Computed values

Zr in place of Hf at the 180° domain wall on (100) in polar orthorhombic (Pca21) Hf0.5Zr0.5O2, with the tetragonal pattern kept and the polar layers in register, cations ordered in planes that alternate along c, charge 0, defect at (0, 0, 0) of the non-polar parent's cell, one defect per 51 Å² of wall, wall moving with oxygen staying in its cation tetrahedron / LDA on r2SCAN+rVV10 geometries (remark: not checked against measurements; depends on the cell's width) / barrier to domain-wall motion in the defect-free reference, same wall area 0.293 eV